Simulation summary

At the r²SCAN level, ZnGaON (space group Pca21) shows a stiffness coefficient c44 of 59.0 GPa, a stiffness coefficient c55 of 68.6 GPa and a stiffness coefficient c66 of 65.6 GPa.
According to r²SCAN, tetragonal Sc₂Rh₄InGa (space group P4/mmm, No. 123) has an optical reflectivity R at 450 nm of 45 %, an optical reflectivity R at 550 nm of 40 %, an optical reflectivity R at 633 nm of 54 % and an optical reflectivity R at 650 nm of 55 %.